La2SiZn in #11; MACE-MPA-0 (machine-learned potential); bulk elastic modulus 44 GPa
MoPt4 in #87; PET-OMat-S (machine-learned potential); VRH shear modulus G 100.2 GPa; polycrystalline Young's modulus (Hill) 266.2 GPa; elastic stiffness coefficient c11 366.6 GPa; elastic stiffness coefficient c12 188.4 GPa; elastic stiffness coefficient c13 214.1 GPa; elastic stiffness coefficient c33 354.6 GPa
orthorhombic rhodium monogermanide, (0 0 1) surface plane, t_film = 12.9 Å; r2SCAN; theoretical E_g 0.00 eV [measured: bulk RhGe (B31 (MnP type), Pnma): band gap = 0 eV (a metal, no gap)]
Co3NiAl3 in R3m; MEAM (force field) (remark: doubtful: it relaxed to a cell whose proportions differ from the given one's by over 8%; without LO-TO splitting); highest-frequency Γ mode without LO–TO splitting 315 1/cm